Crystal & System & Theory & Remark & Interatomic potential at 0.3 Å [eV] & Interatomic potential at 0.35 Å [eV] & Interatomic potential at 0.4 Å [eV] & Interatomic potential at 0.45 Å [eV] & Interatomic potential at 0.5 Å [eV] & Interatomic potential at 0.6 Å [eV] \\
\hline
isolated neutral O–Mg diatomic system & ΔE = E$_{pair}$ − ΣE_atom, lowest electronic state identified & scalar-relativistic PBE0 & not checked against measurements & 1021.0 & 704.7 & 495.1 & 354.3 & 258.3 & 145.3 \\